Calculated properties

When TiZnGa (P6$_{3}$/mmc, No. 194) is calculated with r²SCAN, the a-axis lattice constant is 4.205 Å, the unit-cell parameter c is 5.906 Å, the ρ is 6.719 g/cc, the average nearest-neighbor distance is 2.566 Å and the shortest nearest-neighbor distance is 2.428 Å.
We ran r²SCAN on BaRhIrSn$_{2}$ (F222, No. 22) and found that its a-axis lattice constant is 6.340 Å, its lattice parameter b is 6.341 Å, its unit-cell parameter c is 12.04 Å, its ρ is 9.194 g/cc, its average nearest-neighbor distance is 2.808 Å and its mean nearest-neighbour (NN) distance of iridium for a coordination number of 4 is 2.615 Å.
When FeO (Fm-3m) is calculated with r²SCAN, the a-axis lattice constant is 4.264 Å, the ρ is 6.156 g/cc, the average nearest-neighbor distance is 2.132 Å and the mean nearest-neighbour (NN) distance of iron for a coordination number of 6 is 2.132 Å. As measured, it has a = 4.307 Å (rock-salt, X-ray powder diffraction) and a density of 6 g/cm³ (wuestite).
When AuIn$_{8}$Bi$_{2}$ (C2/m, No. 12) is calculated with PBEsol, the a-axis lattice constant is 17.76 Å, the lattice parameter b is 4.844 Å, the unit-cell parameter c is 7.202 Å, the ρ is 8.466 g/cc, the average nearest-neighbor distance is 2.940 Å and the conventional unit cell angle β is 103.9 degrees.